{"compound": "unsupported 8-cation-layer (110) slab cleaved from ferroelectric o-ZrO2 (Pca21)", "system": "polar axis c, at +3% biaxial strain, bare", "method": "one-shot HSE06 on r2SCAN+rVV10 orbitals and geometries", "remark": "this method missed its lab check; the k-mesh can miss a band edge", "IP (bulk VBM, average of both sides) [eV]": 6.88}